{"compound": "a-SiO2 functionalized with OH at 4.1 groups/nm²", "system": "C atom (in a molecule with no bond to the surface; bonded to 3 H and S) of intact adsorbed MeSO3H, θ = 0.69 nm⁻²", "method": "PBEsol ΔSCF on r²SCAN+rVV10 geometries", "remark": "its lab check passed, but had no case like this; one small patch, and a learned potential made the glass; the surface is metastable, as it has a lower form", "C 1s core-level binding energy (CLBE, from the surface's pre-adsorption vacuum level, aligned to one measured peak) [eV]": 290.82}